DFT results

formula & symmetry & system & theory & remark & result & observed \\
\hline
Ga$_{7}$AlP$_{3}$As$_{5}$ & No. 8 & - & PBE & - & hole effective mass (harmonic mean over directions) 0.155 m₀ & - \\
InGa$_{2}$P$_{3}$ & No. 156 & (0001) plane strained biaxially by +1.5%, remaining dimensions unchanged & PBEsol+D3(BJ) & - & hole effective mass (harmonic mean over directions) 0.184 m₀; E$_{strained}$ − E$_{unstrained}$ 5.844 meV per atom; average of the two in-plane principal stresses (tension taken as positive) 2.826 GPa & - \\
Ge$_{3}$CO$_{8}$ & No. 5 & - & PBEsol & doubtful & hole effective mass (harmonic mean over directions) 2.984 m₀ & - \\
Li$_{2}$N$_{2}$S$_{3}$O$_{3}$ & No. 5 & ε_[100] = -1%, uniaxial & r²SCAN & doubtful & hole effective mass (harmonic mean over directions) 1.755 m₀ & - \\
Rb$_{3}$K$_{3}$Ag$_{2}$O$_{2}$ & No. 99 & - & r²SCAN & - & hole effective mass (harmonic mean over directions) 1.283 m₀ & - \\
HfZrTi$_{2}$O$_{8}$ & No. 21 & - & mBJ & doubtful & hole effective mass (harmonic mean over directions) 3.211 m₀ & - \\
PbCdTe$_{2}$ & No. 8 & - & r2SCAN+rVV10 & - & hole effective mass (harmonic mean over directions) 0.557 m₀ & - \\
Cs$_{2}$CdHgCl$_{6}$ & No. 225 & - & WC & doubtful & hole effective mass (harmonic mean over directions) 0.516 m₀ & - \\
cubic K2TeCl6 & Fm-3m & - & revPBE+SOC & - & hole effective mass (harmonic mean over directions) 2.960 m₀ & - \\
NaSbTe$_{2}$ & No. 166 & ε = +3.6% along [0001], all other strain components zero & PBEsol & doubtful & hole effective mass (harmonic mean over directions) 0.503 m₀ & - \\
CrO3 & Ama2 & +2% uniaxial strain along [100] & LDA & doubtful & hole effective mass (harmonic mean over directions) 2.078 m₀ & - \\
BaSrZr2O6 & P4/mmm & +3.6% shear strain between [100] and [001] & r2SCAN+rVV10 & doubtful & hole effective mass (harmonic mean over directions) 1.288 m₀ & - \\
CaCO3 & Pnma & +2.4% biaxial strain in the (001) plane, other dimensions held & SCAN & doubtful & hole effective mass (harmonic mean over directions) 3.035 m₀ & - \\
HfGe$_{3}$O$_{8}$ & No. 12 & in the unit cell of TiGe$_{3}$O$_{8}$ & mBJ & - & hole effective mass (harmonic mean over directions) 1.691 m₀ & - \\
Zn$_{2}$SeTe & No. 156 & - & PBE & - & hole effective mass (harmonic mean over directions) 0.197 m₀; Hill shear modulus 23.44 GPa; Young's modulus E in the Hill approximation 60.49 GPa; C11 81.06 GPa; C12 34.92 GPa & - \\
Li$_{4}$Cl$_{3}$Br & No. 12 & under biaxial strain of -1.2% in the (010) plane & PBEsol & doubtful & hole effective mass (harmonic mean over directions) 1.072 m₀ & - \\
Ge2CO6 & C2 & - & r²SCAN & - & hole effective mass (harmonic mean over directions) 3.617 m₀ & - \\
GaAlP$_{2}$ & No. 8 & - & PBEsol & - & hole effective mass (harmonic mean over directions) 0.275 m₀ & - \\
Sc$_{2}$Al$_{3}$BN$_{6}$ & No. 156 & - & optB88-vdW & - & hole effective mass (harmonic mean over directions) 1.393 m₀ & - \\
In4GaP5 & R3m & - & PBE & - & hole effective mass (harmonic mean over directions) 0.110 m₀ & - \\
SiO$_{2}$ & No. 46 & - & PBEsol & doubtful & hole effective mass (harmonic mean over directions) 3.691 m₀ & - \\
pyrochlore Lu2Hf2O7 & Fd-3m & - & r2SCAN+rVV10 & doubtful & hole effective mass (harmonic mean over directions) 0.780 m₀ & - \\
chalcopyrite-type ZnGeP$_{2}$ & - & - & PBEsol & - & hole effective mass (harmonic mean over directions) 0.201 m₀ & hole mass = 0.5 m_e (chalcopyrite) \\
W$_{2}$SSe$_{3}$ & No. 164 & - & PBE+D3(BJ) & - & hole effective mass (harmonic mean over directions) 0.858 m₀ & - \\